Computed values

Q: What does LDA give for the (1 0 0) IrCuS₂ surface [C2/m, no. 12] (t_film = 17.5 Å) (remark: doubtful: it includes the strain energy of another functional's geometry)?
A: The E_surf is 1.09 J/m².

Task: estimate the PBEsol result for the (10-10) surface of C14 Mg2Lu [P63/mmc] (15.4 Å film).
Answer: calculated bandgap 0.00 eV

Q: What does r²SCAN give for a platinum substitutional on ruthenium in RuLa₃ [Pnma, no. 62] (on 1 of 8 sublattice sites)?
A: The substitution energy E_sub is -1.69 eV.

Task: estimate the mBEEF result for an indium substitutional on silver (6-fold site) in Ag₈Ca₃ [Im-3m, no. 229] (on 1 of 32 sublattice sites).
Answer: substitution energy E_sub -0.26 eV

Task: estimate the BEEF-vdW result for the (0 1 0) Sn₂PtLa₂ surface [C2/m, no. 12] (t_film = 9.3 Å).
Answer: E_vac − E_F 3.67 eV

Task: estimate the HSE06 result for the (1 0 0) AlScGe surface [Cmcm, no. 63] (t_film = 9.8 Å).
Answer: calculated bandgap 0.00 eV

Task: estimate the PBEsol result for a tungsten substitutional on manganese in Ga₄Mn [R-3m, no. 166] (on 1 of 6 sublattice sites).
Answer: lattice parameter a 7.875 Å, cell length c 4.822 Å, mean distance between the dopant and its 8 nearest neighbours 2.486 Å and change in average atomic volume 2.837 %

Q: What does HISS+SOC give for Y₃LaSi₄ [Amm2, no. 38]?
A: The atomic volume is 22.5 Å³/atom.

Q: What does r²SCAN give for a neutral aluminum-site vacancy (next to 1 N) in Al₂In₃NP₄ [Cm, no. 8] (30-atom host supercell)?
A: The maximum atomic displacement in the host lattice is 2.270 Å.

Q: What does rigid-ion Morse (force field) give for strontium orthosilicate (Sr₂SiO₄) [Fddd, no. 70]?
A: The atomic volume is 15.6 Å³/atom.

Task: estimate the TM result for the (11-20) AlTa surface [P6₃/mmc, no. 194] (t_film = 8.7 Å).
Answer: calculated bandgap 0.00 eV
In the lab, bulk AlTa (phase not stated) shows a band gap of 0 eV (metallic, no gap).

Q: What does PBEsol give for the (11-20) ordered In₀.₇₅Al₀.₂₅P surface [R-3m, no. 166] (t_film = 9.5 Å)?
A: The DOS near E_F (about ±0.2 eV) is 0.320 states/eV per atom.

Q: What does r²SCAN give for a neutral titanium-site vacancy (site 1 of 2) in CoRu₃NbTi₃ [Amm2, no. 38] (32-atom supercell, referenced to the pure elements)?
A: The ΔE_f is 3.41 eV.

Q: What does MN15-L give for an oxygen substitutional on nitrogen (site 2 of 4) in NbTi₄Zr₂N₇ [R-3m, no. 166] (14.3% O doping)?
A: The DOS near E_F (about ±0.4 eV) is 0.392 states/eV per atom.

Task: estimate the MS-B86bl result for a (110) film of PdNi4 (about 8 Å thick ({210} on the underlying cubic axes), with Pt for the outermost Ni).
Answer: E_vac − E_F 4.80 eV

Q: What does PBEsol+DMFT give for a zirconium substitutional on titanium in L12 Co₃Ti [Pm-3m, no. 221] (on 1 of 8 sublattice sites)?
A: The maximum long-time d-shell magnetic moment in the paramagnetic phase is 0.407 Bohr magnetons and the largest unscreened (instantaneous) d-shell local moment is 1.617 Bohr magnetons.

Task: estimate the r2SCAN-L result for Y₆AsPSb₄ [Cmmm, no. 65].
Answer: DOS near E_F (about ±0.4 eV) 0.111 states/eV per atom

Task: estimate the r2SCAN+SOC result for the (1 1 0) MoW₂Ge₂Si₄ surface [I4mm, no. 107] (t_film = 9.1 Å).
Answer: DOS near E_F (about ±0.2 eV) 0.507 states/eV per atom

Task: estimate the PET-OMat-S (machine-learned potential) result for a tin substitutional on germanium in Co₇Zr₄Ge₆ [Im-3m, no. 229] (on 1 of 12 sublattice sites).
Answer: substitution energy E_sub 1.01 eV

Q: What does r²SCAN give for ordered Mg₀.₅Cd₀.₅S₀.₂₅Te₀.₇₅ [Cm, no. 8]?
A: The conduction-band effective mass is 0.18 mₑ.

Task: estimate the r²SCAN result for Al₃GaN₃As [P3m1, no. 156].
Answer: lattice parameter a 3.310 Å, cell length c 11.09 Å, ρ 4.222 g/cm3, mean nearest-neighbor separation 1.973 Å and min. internuclear distance 1.891 Å

Task: estimate the r²SCAN result for Al₂InP₂Sb [P3m1, no. 156].
Answer: lattice parameter a 4.098 Å and cell length c 10.24 Å

Task: estimate the HSE06 result for Y₆AsSe₅ [C2/m, no. 12].
Answer: calculated bandgap 0.00 eV

Q: What does mBEEF give for the (1 0 1) Al₄Ru₅W surface [P4/mmm, no. 123] (t_film = 11.7 Å)?
A: The E_vac − E_F is 4.06 eV.

Q: What does PBEsol+DMFT give for a neutral platinum-site vacancy (site 3 of 4) in AuPt₉V₂ [P4/mmm, no. 123] (24-atom host supercell)?
A: The maximum long-time d-shell magnetic moment in the paramagnetic phase is 0.687 Bohr magnetons and the largest unscreened (instantaneous) d-shell local moment is 1.960 Bohr magnetons.

Q: What does r²SCAN give for a neutral tantalum-site vacancy (site 1 of 2) in TaTiCrC₃ [Cm, no. 8] (24-atom supercell, referenced to the pure elements) (remark: doubtful)?
A: The ΔE_f is 6.78 eV.

Q: What does PBEsol give for a neutral silicon-on-germanium antisite defect (site 3 of 3) in ordered Ge₀.₇₅Si₀.₂₅ [Pmc2₁, no. 26] (in the germanium-rich limit, using a cell of 32 atoms)?
A: The ΔE_f is -0.11 eV.

Q: What does r²SCAN give for NiRuY₂ [Fm-3m, no. 225]?
A: The lattice parameter a is 6.767 Å.

Q: What does r²SCAN give for the (1 0 1) SnBa₄P surface [P4/mmm, no. 123] (t_film = 13.7 Å)?
A: The mean nearest-neighbor separation is 3.402 Å, the vertical distance between the film's topmost and bottommost nuclei is 11.89 Å and the min. internuclear distance is 3.337 Å.

Task: estimate the r²SCAN result for Pb₂SrB₃P₃O₁₅ [C2, no. 5].
Answer: atomic volume 11.8 Å³/atom

Task: estimate the r²SCAN result for ordered Ca₂Au₃InAl₃.₅Ga₀.₅ [I-42m, no. 121].
Answer: ρ 7.322 g/cm3, mean nearest-neighbor separation 2.709 Å, lattice parameter a 6.152 Å, cell length c 21.94 Å, average distance d_avg from Ga to the 4 nearest atoms 2.607 Å and average distance d_avg from Al to the 4 nearest atoms 2.619 Å

Task: estimate the HISS result for the (11-20) ReZnF₆ surface [R-3, no. 148] (t_film = 7.8 Å).
Answer: magnetic moment 0.38 μB per atom